## amorphous Ga-Zn oxide (Ga:Zn = 1:2), Zn atom (bonded to 4 O; 3.77 Å from the defect) (the higher in coupling of 2 such) at an O vacancy with one H 3.8 Å away (charge -1; as H on metal; the missing O was bonded to 2 Ga and 1 Zn; the metals nearest to the vacant site are Zn at 1.7 Å, Ga at 1.8 Å, Zn at 2.1 Å, Zn at 2.4 Å and Zn at 2.8 Å)
r²SCAN results
remark: such values missed their lab check; a learned potential made the glass; metals trap two of the electrons, and in HSE06 such forms are almost never as stable as charge +1
C_Q(⁶⁷Zn): 35.9 MHz
asymmetry parameter of the nuclear quadrupole interaction: 0.60